Calculated properties

formula & space group & theory & result \\
\hline
trigonal KIrSe$_{2}$ & P$\bar{3}$m1 & GAM & formation energy per atom -0.39 eV/atom \\
Nb2Co3NiSi4 & P-4m2 & vdW-DF-cx & calculated band-gap energy 0.00 eV \\